Simulation summary

Within HSE06 ΔSCF on r2SCAN+rVV10 geometries, a surface Hf atom (bonded to 6 O, and to N of the adsorbate; 1.5 Å below the adsorbate-free surface's top heavy atom; one of 2 alike) beside the adsorbed product of the step O-H* + Ta(NtBu)(NEt2)3 → O-Ta(NtBu)(NEt2)2* + HNEt2 on hydroxylated monoclinic HfO2(-111) surface (2.3 terminal OH/nm², 2.3 bridging OH/nm²) (surface coverage 0.76 nm⁻²) (remark: its lab check passed, but had no case like this; the product may have lower forms; less sure for a transition metal in a compound) is found to have a Hf 4f7/2 core-level shift with respect to the substrate line of -0.12 eV.